Simulation summary

Al₄Te₂SeS, 2D sheet; HSE06 (remark: doubtful: differences from other cells or methods may come from unequal k-meshes, smearings or other settings); IP 6.09 eV
PtSe₂, 2D sheet, +1% in-plane biaxial strain; RPBE; IP 5.61 eV
ZrSe₂, 2D sheet; AM05; IP 5.50 eV
CdCl₂, 2D sheet, -1% in-plane biaxial strain; HSE06; IP 8.86 eV
PbCl₂, 2D sheet; PBE; IP 7.36 eV
BiSbS₃, 2D sheet; PBE (remark: doubtful); IP 6.19 eV
WSTe, 2D sheet; HSE06 (remark: doubtful); IP 6.07 eV
LiO4Br, sheet; HSE06; IP 9.62 eV
BiSb3Se3Te3, sheet; PBEsol (remark: doubtful); IP 5.54 eV
BiSbSe₂Te, 2D sheet; r2SCAN; IP 5.83 eV
ZrS₂, 2D sheet, uniaxial strain ε_xx = -1.5%, x ∥ shortest lattice vector; PBE; IP 6.36 eV
WSSe, 2D sheet; PBE (remark: doubtful); IP 5.80 eV
MoWSe₄, 2D sheet, +1% in-plane biaxial strain; PBE+SOC; IP 5.07 eV
In₂Sb₂S₃Te₂Se, 2D sheet, lattice fixed to that of Bi₂Sb₂S₃Te₂Se; PBEsol (remark: doubtful); IP 5.07 eV
AuHO₂, 2D sheet, uniaxial strain ε_xx = +0.75%, x ∥ shortest lattice vector; PBE0@PBE (remark: doubtful); IP 8.00 eV
VSSe, 2D sheet, +0.5% in-plane biaxial strain; HSE06 (remark: doubtful); IP 6.68 eV